DFT results

Within B3LYP-D4/C-PCM with no outer waters, the aqueous [Ta(C10H12N2O8)(OH)(H2O)] complex (square antiprismatic, singlet, ligand bound by 2 amine N and 4 carboxyl O; ligand, in any protonation state: ethylenediaminetetraacetate) is found to have a highest harmonic frequency of 3800 cm⁻¹.
the aqueous [WO2(C2H4NO2)(OH)(H2O)] complex (distorted octahedral, singlet, ligand bound by 1 O on N and 1 carbonyl O, protonated at amide N; ligand, in any protonation state: acetohydroxamate) was studied in B3LYP-D4/C-PCM with no outer waters, where its highest harmonic frequency equals 3820 cm⁻¹.
Within B3LYP-D4/C-PCM with no outer waters, aqueous [Ga(H2PO4)(H2O)5]²⁺ (octahedral, singlet, ligand bound by 1 phosphoryl O, protonated at phosphoryl O ×2; ligand, in any protonation state: phosphate) is found to have a highest harmonic frequency of 3792 cm⁻¹.
Within B3LYP-D4/C-PCM with no outer waters, the [NbF7]²⁻ dianion in the aqueous phase (capped trigonal prismatic, singlet) is found to have a highest harmonic frequency of 596 cm⁻¹.
Within B3LYP-D4/C-PCM with no outer waters, [SnCl2(OH)3(H2O)]⁻(aq) (singlet octahedral complex) is found to have a highest harmonic frequency of 3812 cm⁻¹.
Within B3LYP-D4/C-PCM with no outer waters, [TiF5(H2O)]⁻(aq) (singlet octahedral complex) is found to have a highest harmonic frequency of 3826 cm⁻¹.
Within B3LYP-D4/C-PCM with no outer waters, the aqueous [ReO2F2(OH)(H2O)] complex (distorted octahedron, spin multiplicity 1) is found to have a highest harmonic frequency of 3804 cm⁻¹.
the aqueous C6H12NO4⁻ ion (singlet, protonated at alcohol O ×2; ligand, in any protonation state: bicinate) was studied in B3LYP-D4/C-PCM with no outer waters, where its highest harmonic frequency equals 3458 cm⁻¹.